First-principles data

compound & space group & case & theory & remark & result & measured \\
\hline
MoIr$_3$ & Pm-3m, #221 & - & PBEsol+DMFT & - & maximum long-time d-shell magnetic moment in the paramagnetic phase 0.205 μ_B; instantaneous d-shell moment (maximum over sites) 1.776 μ_B; quasiparticle mass renormalization 1.095 & - \\
Ba2RuH6 & Fm-3m & - & GW (G0W0@PBE) & - & calculated band gap 2.97 eV & - \\
AuInSn & P4/nmm, #129 & - & DFT-r2SCAN & - & lattice parameter along the a axis 4.301 Å; c lattice constant 7.503 Å; ρ$_{calc}$ 10.30 g cm⁻³; average distance from each atom to its closest neighbor 2.808 Å & - \\
ZnCd2Te3 & P3m1 & - & PET-OMat-S (machine-learned potential) & - & atomic volume 34.1 Å^3/atom & - \\
CaCd$_2$ZnSe$_4$ & R3m, #160 & at a pressure of 2 GPa & DFT-r2SCAN & - & atomic volume 27.6 Å^3/atom & - \\
Rb$_2$ZrCl$_2$Br$_4$ & C2/m, #12 & - & DFT-r2SCAN & - & atomic volume 32.8 Å^3/atom & - \\
Ti$_5$AlC$_2$ & P-6m2, #187 & - & DFT-PBEsol & - & enthalpy of formation -0.62 eV/atom & - \\
Rb$_3$NaLiI$_5$ & Imm2, #44 & - & DFT-r2SCAN & - & atomic volume 40.4 Å^3/atom & - \\
Ti$_6$RhNi & Pm-3, #200 & - & DFT-PBEsol & without LO-TO splitting & highest phonon wavenumber at q = 0 (without LO–TO splitting) 307 cm-1 & - \\
LaPdAuZn & R3m & - & DFT-PBEsol & - & enthalpy of formation -0.67 eV/atom & - \\
Ba$_3$Ca$_3$Bi$_2$SbH$_3$ & R32, #155 & - & DFT-r2SCAN & - & atomic volume 29.2 Å^3/atom & - \\
Ti$_2$Nb$_2$SeS & Imma, #74 & under +3.38% shear between [010] and [001] & rVV10 & - & lowest optical-branch frequency at the BZ center (negative for an imaginary mode) 66.48 cm-1 & - \\
HfBr$_4$ (hafnium tetrabromide) & P2/c, #13 & - & DFT (LDA) & - & atomic volume 27.6 Å^3/atom & - \\
Li$_2$SiO$_3$ (lithium metasilicate) & Cmc2$_1$, #36 & - & DSH & - & calculated lowest direct band-gap energy E$_{dir}$ 9.859 eV & - \\
AlTe & R3m & - & PBEsol+D3(BJ) & - & atomic volume 28.8 Å^3/atom & - \\
Lu$_2$Sn$_2$O$_7$ (lutetium stannate) & Fd-3m, #227 & - & PBEsol+D3(BJ) & - & calculated band gap 2.77 eV & - \\
PtCu & P4mm, #99 & - & DFT-PBEsol & - & electron-phonon resistivity at 300 K 7.1 μΩ-cm & - \\
Sn$_3$S$_2$Se$_4$ & P-3m1, #164 & +4.5% (0001) biaxial strain, out-of-plane dimension fixed & HSE06+D3 & - & average distance from each atom to its closest neighbor 2.692 Å; shortest center-to-vertex distance in the S coordination polyhedron 2.643 Å; longest S bond length in the first coordination shell 2.643 Å & - \\
Ca$_2$AgGa & Fm-3m, #225 & - & SevenNet-0 (machine-learned potential) & - & polycrystalline longitudinal sound velocity 3.845 km/s; isotropic aggregate V$_S$ 2.041 km/s; Debye temperature derived from elastic moduli 231.0 K & - \\
Mg$_2$ZrPt$_3$ & P4/mmm, #123 & - & mBEEF & doubtful & mean density of states in a window of roughly ±0.2 eV centred on E$_F$ 0.424 states/eV per atom & - \\
Sr2MgGa7 & C222 & - & HSE12s & doubtful: the cell and its end members may not have kept one structure & SrGa$_4$–SrMg$_4$ mixing energy (I4/mmm endmembers as reference) -41.33 meV atom⁻¹ & - \\
Cd$_2$MnS$_3$ & P6$_3$mc, #186 & (11-20) in-plane biaxial strain of +1% & r2SCAN+rVV10 & not the ground state & magnetization M 0.83 Bohr magnetons per atom & - \\
Li2MgHgF6 & R3 & - & DFT-r2SCAN & - & enthalpy of formation -2.86 eV/atom & - \\
InB4NAs4 & R3m & -1.2% biaxial strain in the (10-10) plane & MACE-MPA-0 (machine-learned potential) & - & atomic volume 14.2 Å^3/atom & - \\
L10 AuCu & P4/mmm, #123 & -1% uniaxial deformation along [100] & DFT-PBEsol & without LO-TO splitting & highest phonon wavenumber at q = 0 (without LO–TO splitting) 203 cm-1 & - \\
SnO2 & I-4 & - & DFT-r2SCAN & - & ρ$_{calc}$ 3.575 g cm⁻³; average distance from each atom to its closest neighbor 1.939 Å; lattice parameter along the a axis 9.848 Å; c lattice constant 5.774 Å; ⟨d⟩ from the Sn site to its 4 NNs 1.941 Å & SnO2 (cassiterite, tetragonal, P42/mnm): density 6.992 g/cm³ (X-ray) \\
Pd4AuSn & C2/m & +1.5% uniaxial strain along [001], other dimensions held & DFT-r2SCAN & - & mean density of states in a window of roughly ±0.2 eV centred on E$_F$ 0.375 states/eV per atom; strain energy 2.235 meV atom⁻¹; σ (uniaxial, tension positive) 2.867 GPa & - \\
Hf$_3$Ru$_2$Cu & P4/mmm, #123 & - & DFT-PBEsol & - & C$_{33}$ 264.0 GPa; C$_{44}$ 79.21 GPa; isotropically averaged Drude plasma energy 4.079 eV; Drude plasma frequency for light polarized in the basal plane 4.425 eV; Drude ħω_p (c-axis component) 3.280 eV; orientationally averaged ρλ figure of merit 14.82 10⁻¹⁶ Ω m² & - \\
Rh$_4$CuAl$_5$ & P-6m2, #187 & lattice fixed to that of Ag$_4$CuAl$_5$ & DFT-PBEsol & - & mean density of states in a window of roughly ±0.2 eV centred on E$_F$ 0.649 states/eV per atom & - \\
ZrTiSi & P-62m, #189 & - & DFT-HSE06 & - & calculated band gap 0.00 eV & - \\
AgZrPO5 & C2/c & - & DFT-r2SCAN & - & lattice parameter along the a axis 7.148 Å; lattice parameter b 8.741 Å; c lattice constant 7.640 Å; ρ$_{calc}$ 4.837 g cm⁻³; average distance from each atom to its closest neighbor 1.743 Å; β (conventional cell) 116.9 deg & - \\
Li$_3$AgI$_4$ & I-42m, #121 & - & DFT (LDA) & - & atomic volume 30.6 Å^3/atom & - \\